At the MACE-MPA-0 (machine-learned potential) level, Ru2Ni3Cu2 (R3m) shows a heat of formation of 0.12 eV per atom. According to hybrid DFT (HSE06), Zr2Sn (I4/mmm) has a DOS within ~0.2 eV of EF of 0.371 states/eV per atom and an average Fermi velocity of 3.428 10⁵ m/s. According to N12, cadmium oxide(111) (Pm-3n) (3.6 Å film) has an electron affinity (EA) of 3.97 eV. At the r2SCAN+rVV10 level, Ni6Cu3Sn2Sb (P-3m1) shows an atomic volume of 12.8 Å^3/atom. At the DFT (r2SCAN) level, Zr_Ti in Ti6Pt7Al16 (Fm-3m) (1 in 6) shows a substitutional energy of -0.54 eV. According to vdW-DF2, Va_Se[0] (site 3 of 6) in HgZn5Se6 (P1) (24-atom cell) has a calculated largest gap near EF of 0.927 eV and a calculated ε(lowest unoccupied) − ε(highest occupied) of 0.927 eV. According to DFT (r2SCAN), a neutral Bi vacancy in Sc4BiSb2 (I-42d) (28-atom cell) has a DOS within ~0.4 eV of EF of 1.062 states/eV per atom. According to HSE12s, Ta4BiS7 (Cm) (middle pair) has a DOS within ~0.4 eV of EF of 0.417 states/eV per atom. At the optB88-vdW level, Ru2Al3(110) (I4/mmm) (8.7 Å film) shows a vacuum work function of 4.80 eV. According to DFT (PBEsol), C substituting for N (site 5 of 7) in Hf5ZrVN7 (R3m) (4.76% C) (remark: doubtful) has a DOS within ~0.4 eV of EF of 0.367 states/eV per atom, a spin polarization near EF of 4.33 %, a cell spin magnetic moment of 0.400 μB and a maximum atom-resolved spin moment of 0.979 μB. At the DFT (PBEsol) level, Fe8Co2Ni5Pt (C2/m) (far pair) shows a DOS within ~0.4 eV of EF of 1.030 states/eV per atom, a spin polarization near EF of -21.97 %, a cell spin magnetic moment of 54.01 μB and a maximum atom-resolved spin moment of 2.624 μB. According to r2SCAN+rVV10, Cd2HgTe3(100) (Pmn2_1) (4.6 Å film) has an ionisation energy of 5.44 eV. At the DFT (r2SCAN) level, Si_C[0] in Ge2SiC (R3m) (28-atom cell) shows a DOS within ~0.4 eV of EF of 0.087 states/eV per atom. At the r2SCAN+SOC level, the (001) surface of Ba2Sr3Ca4 (C2/m) (8.6 Å film) shows a calculated energy band gap of 0.00 eV. According to DFT (PBEsol), Ga substituting for Al in Y2Cu3Zn4Al (P-4m2) (1 in 4) has a substitutional energy of -0.04 eV. At the DFT (PBEsol) level, Cs2VF4 (I4/mmm) (remark: not the ground state) shows a heat of formation of -2.63 eV per atom. At the PBEsol+DMFT level, Ir2RhAl3 (P4/mmm) shows a largest persistent d-electron local moment in the paramagnet of 0.069 μB and a maximum equal-time d-shell moment of 1.107 μB. At the DFT (PBEsol) level, ReGaSi(110) (P4/nmm) (9.0 Å film) (remark: doubtful) shows a vacuum work function of 4.49 eV. At the hybrid DFT (HSE06) level, Fe2GeO5(010) (Cmcm) (9.8 Å film) shows a maximum atom-resolved spin moment of 4.071 μB. According to DFT (PBEsol), Rh2Si (Pnma) has an atomic volume of 12.9 Å^3/atom. At the SOGGA level, a neutral B vacancy in HZn2BO4 (P21) (32-atom cell, from the pure elements) (remark: doubtful: it includes the strain energy of another functional's geometry) shows a formation energy of 9.76 eV. According to DFT (PBEsol), HfZr2CN2 (I4/mmm) has an incompressibility of 263 GPa. According to optB88-vdW, Co_Pt in Pt2Pd (I4/mmm) (1 in 18) (remark: doubtful) has a cell spin magnetic moment of 3.997 μB. At the hybrid DFT (HSE06) level, Cr_Ti in LiNbO3-type magnesium titanate (1 in 8) shows a calculated ε(lowest unoccupied) − ε(highest occupied) of 2.539 eV and a cell spin magnetic moment of 2 μB.